Task: estimate the PBEsol result for Ga3AlTe6 (space group P1) (remark: doubtful).
Answer: total (electronic + ionic) dielectric constant 14.4